r2SCAN on r2SCAN+rVV10 geometries run on 180° domain wall parallel to (10-10) in Al0.917B0.083N (wurtzite, P6_3mc), inversion domain boundary of zigzag IDB* type, one randomly generated alloy arrangement with 216 sites (remark: not checked against measurements) finished: domain wall energy = 231 mJ/m², average domain wall migration barrier per unit area for a one-step advance of a flat wall = 511 mJ/m²
r2SCAN+rVV10 run on 180° wall with an (010) wall plane in the polar o-phase (Pca2_1) of ZrO2, with the tetragonal pattern reversed and the polar layers in register, which is locally Pbca, strained across the polar axis by 0% along a and -1.5% along b (remark: not checked against measurements) finished: domain wall energy = -40.9 mJ/m², energy barrier for collective wall migration by one step (O remains in its cation tetrahedron) = 502.9 mJ/m², electric field at which the rigid-wall migration barrier vanishes at 0 K, with oxygen staying inside its cation tetrahedron = 26 MV/cm, change in polarization across the wall, with oxygen staying in its cation tetrahedron = 113.4 μC/cm2, excess length normal to the domain wall = -4 pm
r2SCAN+rVV10 run on 180° domain wall parallel to (10-10) in Al0.630Sc0.370N (wurtzite, P6_3mc), inversion domain boundary of zigzag IDB* type, one randomly generated alloy arrangement with 216 sites (remark: not checked against measurements) finished: domain wall energy = 161 mJ/m², average domain wall migration barrier per unit area for a one-step advance of a flat wall = 313 mJ/m²
LDA on r2SCAN+rVV10 geometries run on 180° wall with an (010) wall plane in the polar o-phase (Pca2_1) of Hf0.5Zr0.5O2, with the tetragonal pattern reversed and the polar layers in register, which is locally Pbca, cations ordered in planes that alternate along c, at -2% biaxial strain across the polar axis (remark: not checked against measurements) finished: domain wall energy = -65.4 mJ/m², energy barrier for collective wall migration by one step (O remains in its cation tetrahedron) = 417.2 mJ/m²
LDA on r2SCAN+rVV10 geometries run on the 180° domain wall on (010) in polar orthorhombic (Pca21) HfO2, with the tetragonal pattern kept and the polar layers shifted by half a cell, strained across the polar axis by -3% along a and 0% along b (remark: not checked against measurements) finished: domain wall energy = 362.4 mJ/m², energy barrier for collective wall migration by one step (O remains in its cation tetrahedron) = 77.0 mJ/m²
HSE06 on r2SCAN+rVV10 geometries run on 180° domain wall parallel to (31-40) in ZnO (wurtzite, P6_3mc), IDB* inversion domain boundary, kinks every 3½ unit cells, wall step by motion of these kinks, biaxial strain of +3% normal to the c axis (remark: not checked against measurements) finished: domain wall energy = 133.1 mJ/m², areal energy barrier for rigid domain-wall motion by one step = 41.9 mJ/m²
HSE06 on r2SCAN+rVV10 geometries run on the 180° domain wall on (31-40) in wurtzite BN, an IDB* with a kink every 3½ cells, whose step moves those kinks, at +4% biaxial strain across the polar axis (remark: not checked against measurements) finished: domain wall energy = 751 mJ/m², areal energy barrier for rigid domain-wall motion by one step = 460.6 mJ/m²
PBEsol on r2SCAN+rVV10 geometries run on 180° domain wall parallel to (11-20) in Al0.917La0.083N (wurtzite, P6_3mc), armchair inversion domain wall, one random 240-site supercell (remark: not checked against measurements) finished: domain wall energy = 224 mJ/m², average domain wall migration barrier per unit area for a one-step advance of a flat wall = 252 mJ/m²
DFT (PBEsol) run on (100) 180° DW in the tetragonal phase of PbTiO3, out-of-plane-polarized, biaxial in-plane strain ε_∥ = +2% (remark: not checked against measurements; a lower form on the path isn't counted) finished: domain wall energy = 116.5 mJ/m²
r2SCAN+rVV10 run on 180° domain wall parallel to (10-10) in Al0.926Ca0.037Hf0.037N (wurtzite, P6_3mc), inversion domain boundary of zigzag IDB* type, one randomly generated alloy arrangement with 216 sites (remark: not checked against measurements) finished: domain wall energy = 215 mJ/m², average domain wall migration barrier per unit area for a one-step advance of a flat wall = 488 mJ/m²
LDA on r2SCAN+rVV10 geometries run on the 180° domain wall on (21-30) in wurtzite CuBr, an IDB* with a kink every 2½ cells, whose step moves those kinks, at +3% biaxial strain across the polar axis (remark: not checked against measurements) finished: domain wall energy = 25.9 mJ/m², areal energy barrier for rigid domain-wall motion by one step = 39.6 mJ/m²
r2SCAN+rVV10 run on the 180° domain wall on (010) in polar orthorhombic (Pca21) Hf0.821Ce0.179O2, with the tetragonal pattern reversed and the polar layers in register, which is locally Pbca, one random arrangement of 168 sites (remark: not checked against measurements) finished: domain wall energy = -35 mJ/m², mean barrier for the wall to move one step, held flat (with oxygen crossing the cation plane) = 328 mJ/m²